Simulation summary

| formula | case | functional | remark | result |
|---|---|---|---|---|
| (101) surface of α-cristobalite SiO2 with 4.9 Q³ silanols per nm² | reaction O-TaCl3(OH)* + H2O → O-TaCl2(OH)2* + HCl (co-reactant's ligand exchange; following O-H* + TaCl5 → O-TaCl4* + HCl and then O-TaCl4* + H2O → O-TaCl3(OH)* + HCl; the grafted Ta is bonded to one O and one OH of the surface), simulation box cross-sectional area: 1.63 nm2 | r²SCAN+rVV10 | - | ε_HOMO of the starting slab relative to the vacuum level -8.04 eV; vacuum-referenced LUMO level of the slab prior to the reaction -4.02 eV; E_HOMO − E_vac of the slab after the reaction step with any gaseous product removed -7.90 eV; slab LUMO energy relative to vacuum after the reaction step (any gaseous product removed) -3.60 eV |
| silicon (100) surface in the 2×1 reconstruction with one chlorine atom at each end of every dimer | etch step Cl2(g) → Cl (held as an anion, near the surface but with no covalent bond to it) + Cl (on the site's own Si and its neighbour Si), with the surface's Si-Si (the named bond) parted (the first reaction of Cl2 near the Si-Si dimer bond of (*Si)2(*SiCl)SiCl; biaxially strained by -2%), simulation box with 1.14 nm² in-plane area | r²SCAN+rVV10 | its k-points omit Γ, so the gap may be too wide | position of the slab's highest filled level prior to reaction, with the vacuum level set to zero -6.03 eV; E_LUMO − E_vac of the slab before reaction -4.59 eV |